Simulation summary

When the ligand transfer F* + AlCl(CH3)2 → Cl* + AlF(CH3)2, which hands Cl to a top Zn atom (originally bonded to 5 F; already with 1 Cl in place of as many F) on ZnF2(110) (1.65 nm² cell) is calculated with r²SCAN+rVV10 (remark: other bonds change too), the Cl-Zn distance at the transition state (a bond that the reaction forms) is 2.25 Å, the Al-F distance at the transition state (a bond that the reaction forms) is 1.91 Å, the Al-Cl distance at the transition state (a bond that the reaction breaks) is 3.23 Å, the F-Zn distance at the transition state (a bond that the reaction breaks, shortest of 3) is 2.17 Å, the F-Zn distance at the transition state (a bond that the reaction breaks, longest of 3) is 2.24 Å and the lower bound on the transition state's imaginary frequency is 76 cm-1.